Simulation summary

FeSrNO2 (#123), (001)-plane biaxial strain: +2% by PBE => lattice strain perpendicular to the (001) planes -0.962 %
tetragonal Nb4N3, (001)-plane biaxial strain: -3.6% by PBEsol => lattice strain perpendicular to the (001) planes 1.642 %
Ta5Ge3 (#140), (001)-plane biaxial strain: +3.6% by PBEsol => lattice strain perpendicular to the (001) planes -2.855 %
AuCs2F4 (#139), (001)-plane biaxial strain: -1.2% by PBEsol => lattice strain perpendicular to the (001) planes 0.964 %
lithium zinc thiophosphate (#82), (001)-plane biaxial strain: -4.5% by PBEsol => lattice strain perpendicular to the (001) planes 5.786 %
MnFeCo3Ni3 (P-4m2), -1% biaxial strain in the (001) plane by r2SCAN => lattice strain perpendicular to the (001) planes 1.111 %
Li2CaGeO4 (I-42m), -0.5% biaxial strain in the (001) plane by PBEsol => lattice strain perpendicular to the (001) planes 0.786 %
Ni2FeMn (#119), (001)-plane biaxial strain: +1.2% by PBEsol (remark: not the ground state) => lattice strain perpendicular to the (001) planes -1.477 %